Calculated properties

At the LAK on r²SCAN geometries level, an O atom (bonded to 2 Ga and 1 Zn; 3.34 Å from the defect) at interstitial H (charge -1; as H on metal; nearest metals Zn at 1.6 Å, Zn at 1.7 Å, Ga at 3.7 Å, In at 3.8 Å and Zn at 3.9 Å) in low-density amorphous InGaZnO4 (4.75 g/cm³) (remark: such values missed their lab check; a learned potential made the glass; usually not the lowest form at this charge; includes a lasting rearrangement of the glass) shows an oxygen-17 quadrupolar coupling C_Q of 4.88 MHz.